First-principles data

Formula  Symmetry  Theory  Remark  Magnetization M [μ_B/atom]
InAgSiTe₄  I4̄  DFT (r2SCAN)  -  0.00
Zr₇F₂₆  Ibam  DFT (r2SCAN)  the magnetic order is undecided  0.00